We ran revPBE+D3(BJ) on La4CuInO8 (space group C2/m) (remark: doubtful: the gap is so narrow that the bands may be inverted) and found that its mean electron mass is 0.50 m_e.

We ran PBE+rVV10L on WMo3S6Se2 (space group Pmm2) (remark: doubtful) and found that its mean electron mass is 0.59 m_e.

When ordered Sc0.75Al0.25N (space group Cmmm) (+1.6% biaxial strain in the (001) plane, other dimensions held) is calculated with PBEsol (remark: doubtful: the gap is so narrow that the bands may be inverted), the mean electron mass is 0.18 m_e.

When Tl6SiGeF14 (space group Cmmm) (+1.2% biaxial strain in the (100) plane) is calculated with r²SCAN, the mean electron mass is 0.49 m_e.

When SnGe3Si2N8 (space group Pm) (-1.5% uniaxial strain along [100]) is calculated with TPSS, the mean electron mass is 0.31 m_e.

We ran PBE on BaZnAsF (space group P4/nmm) (on the lattice of BaZnPF) and found that its mean electron mass is 0.22 m_e.

We ran PBE on Y3Si6N11 (space group P4bm) (+2% uniaxial strain along [001], other dimensions held) and found that its mean electron mass is 0.94 m_e.

When ordered Ge0.2Si0.8C (space group Imm2) (on the lattice of SnSi4C5) is calculated with r²SCAN (remark: doubtful), the mean electron mass is 0.30 m_e.

We ran rev-vdW-DF2 on ordered W0.5Mo0.5Se2 (space group P-6m2) (+2% biaxial strain in the (0001) plane, other dimensions held) and found that its mean electron mass is 0.75 m_e.

We ran LDA on Sc2GaAl2P5 (space group Imm2) and found that its mean electron mass is 0.82 m_e.

We ran mBJ on ScGa4Al3N8 (space group Pm) and found that its mean electron mass is 0.31 m_e.

When monoclinic AlNbO4 (+1% uniaxial strain along [100]) is calculated with RPBE (remark: doubtful), the mean electron mass is 1.47 m_e.

We ran r²SCAN on SnSi6C7 (space group R3m) (-2% biaxial strain in the (0001) plane) and found that its mean electron mass is 0.40 m_e.

We ran LDA on In2Ga6TeSe7 (space group P3m1) (+3.6% shear strain between [1-100] and [0001]) and found that its mean electron mass is 0.07 m_e.

When ZrSiC2 (space group P63mc) is calculated with LAK, the mean electron mass is 0.26 m_e.

When LaYBr3Cl3 (space group P-6) (+1.5% biaxial strain in the (0001) plane) is calculated with PBE (remark: doubtful), the mean electron mass is 3.16 m_e.